Computed values

1. cubic cobalt monoaluminide [No. 221], He bound to the Co vacancy, He next to 8 Al and 6 Co: r²SCAN+rVV10 on rescaled r²SCAN geometries (remark: not checked against measurements; run without spin, though r2SCAN would give the crystal moments) vacancy trapping energy of interstitial helium neglecting zero-point energy (positive when trapping is favorable) 3.80 eV, He–vacancy binding energy (relative to interstitial He, positive for attraction, with r2SCAN ZPE correction) 3.80 eV
2. tetragonal dititanium nitride [No. 136], He bound to the N vacancy, He next to 4 Ti: PBEsol on rescaled r²SCAN geometries (remark: not checked against measurements) vacancy trapping energy of interstitial helium neglecting zero-point energy (positive when trapping is favorable) 0.39 eV, He–vacancy binding energy (relative to interstitial He, positive for attraction, with r2SCAN ZPE correction) 0.37 eV
3. orthorhombic molybdenum mononitride [No. 62], He bound to the N vacancy, He next to 4 Mo and 3 N: PBEsol on rescaled r²SCAN geometries (remark: not checked against measurements) vacancy trapping energy of interstitial helium neglecting zero-point energy (positive when trapping is favorable) 1.30 eV, He–vacancy binding energy (relative to interstitial He, positive for attraction, with r2SCAN ZPE correction) 1.36 eV
4. hexagonal tantalum mononitride [No. 189], He bound to the N vacancy, He next to 3 Ta and 1 N: RPBE on rescaled r²SCAN geometries (remark: not checked against measurements) vacancy trapping energy of interstitial helium neglecting zero-point energy (positive when trapping is favorable) 1.05 eV, He–vacancy binding energy (relative to interstitial He, positive for attraction, with r2SCAN ZPE correction) 1.03 eV